First-principles data

compound; symmetry; theory; gap slope with pressure [meV/GPa]; calculated gap slope with log volume [eV]; calculated least direct gap slope with log volume [eV]; log moment slope with log volume; hydrostatic bulk modulus [GPa]
Mn2PtSe6; C2/m, #12; r2SCAN+rVV10; -179; 5.24; 4.64; 0.33; 29.2